Calculated properties

| Formula | Symmetry | Functional | Remark | Highest Γ-point phonon frequency [cm^-1] |
|---|---|---|---|---|
| cubic MoTiV2 | Fm-3m | PBEsol | without LO-TO splitting | 260 |